DFT results

[DFT-r2SCAN] ordered Ge0.5Si0.5C (No. 160), P = 20 GPa: cell parameter a = 3.060 Å, unit-cell parameter c = 15.70 Å, ρ = 4.880 g/cm³, average nearest-neighbor distance = 1.728 Å, min. Si–1NN distance = 1.871 Å, longest Si–neighbour distance in the first coordination sphere = 1.871 Å
[DFT-r2SCAN] YScGaN3 (No. 156): cell parameter a = 3.248 Å, unit-cell parameter c = 7.752 Å, ρ = 5.758 g/cm³, average nearest-neighbor distance = 2.251 Å, min. N–1NN distance = 2.196 Å, longest N–neighbour distance in the first coordination sphere = 2.363 Å
[DFT-r2SCAN] ordered Rb2S0.5Se0.5 (No. 123), ε_biax = -0.5% in the (001) plane: cell parameter a = 5.561 Å, unit-cell parameter c = 7.950 Å, ρ = 3.059 g/cm³, average nearest-neighbor distance = 3.396 Å, min. Rb–1NN distance = 3.386 Å, longest Rb–neighbour distance in the first coordination sphere = 4.087 Å
[DFT-HSE06] LaAgCdSb2 (No. 156), P = 2 GPa: cell parameter a = 4.645 Å, unit-cell parameter c = 7.428 Å, ρ = 7.212 g/cm³, average nearest-neighbor distance = 2.899 Å, min. Cd–1NN distance = 2.838 Å, longest Cd–neighbour distance in the first coordination sphere = 2.862 Å
[DFT-r2SCAN] Ta5Fe (No. 123): cell parameter a = 3.204 Å, unit-cell parameter c = 9.857 Å, ρ = 15.77 g/cm³, average nearest-neighbor distance = 2.772 Å
[DFT-r2SCAN] ordered PbS0.2Te0.8 (No. 166): cell parameter a = 4.541 Å, unit-cell parameter c = 55.54 Å, ρ = 7.928 g/cm³, average nearest-neighbor distance = 3.190 Å
[DFT-PBEsol] AgSb3O6 (No. 10) (remark: doubtful): cell parameter a = 4.117 Å
[r2SCAN+D3(BJ)] TaSe2 (No. 166), ε_biax = +2% in the (0001) plane: cell parameter a = 3.549 Å, unit-cell parameter c = 19.07 Å, ρ = 8.119 g/cm³, average nearest-neighbor distance = 2.602 Å, min. Se–1NN distance = 2.602 Å, longest Se–neighbour distance in the first coordination sphere = 2.602 Å [lab value: unstrained TaSe2 (3R, R-3m): a = 3.428, c = 19.1 Å (phase reported at Ta excess x 0.03-0.25); unstrained TaSe2 (CdCl2 type, R-3m): density 8.593 g/cm³ (powder, X-ray density)]